{"compound": "tetragonal RbNaS", "space_group": "P4/nmm", "system": "Ca on the Na site", "method": "r2SCAN+rVV10 with HSE06 band edges", "remark": "further charges may be stable", "(1+/0) charge transition level above the VBM [eV]": 3.39, "(1+/0) charge transition level below the CBM [eV]": 0.08}
{"compound": "orthorhombic RbLiO(001) surface", "space_group": "Pnma", "system": "Rb-terminated, with O beneath, from the bulk band edges", "method": "HSE06", "electron affinity χ [eV]": -1.19}